Computed values

Q: What does HSEsol give for IrCoCu2Al6 (P3m1)?
A: The theoretical VBM–CBM gap is 0.00 eV.

Task: estimate the rVV10 result for C18H10Se2 (No. 14).
Answer: frequency of the lowest Γ-point optical mode (negative values denote imaginary frequencies) 45.04 1/cm

Q: What does HSE06 give for IrBaSiO6 (No. 149) (with the lattice vectors of BaIrGeO6)?
A: The maximum spin magnetic moment on a single atom is 1.569 Bohr magnetons.

Task: estimate the HSE06 result for hemusite (MoSnCu6S8) (shear strain of +1.8% between the [110] and [001] directions).
Answer: theoretical VBM–CBM gap 1.74 eV

Task: estimate the MS0 result for AlSc3Se3S3 (No. 146).
Answer: theoretical Eg^dir 2.228 eV

Task: estimate the r²SCAN result for Sn5GeSi4 (No. 8).
Answer: average volume per atom 27.3 Å^3/atom

Q: What does HSE06 give for MoCa2SrN4 (No. 31)?
A: The average volume per atom is 17.4 Å^3/atom.

Q: What does PBEsol give for TiZrNi2 (No. 12) (pressurized to 2.5 GPa)?
A: The near-Fermi-level density of states (DOS, window half-width ≈ 0.2 eV) is 0.681 states/eV per atom.

Q: What does LDA give for Ca2H3Br (No. 164) (-0.8% axial strain in the [0001] direction)?
A: The E_strained − E_unstrained is 0.384 meV/atom and the σ_uniaxial (tensile > 0) is -0.721 GPa.

Task: estimate the SevenNet-l3i5 (machine-learned potential) result for tetragonal Ta2Bi2PbO9.
Answer: E_form -2.06 eV/atom

Q: What does r²SCAN give for scheelite-type ZrGeO4 (shear strain of +6.75% between the [100] and [001] directions) (remark: doubtful)?
A: The CBM effective mass is 0.99 m_0.

Q: What does r2SCAN+rVV10 give for Sn2WS6 (No. 12)?
A: The near-Fermi-level density of states (DOS, window half-width ≈ 0.2 eV) is 0.478 states/eV per atom.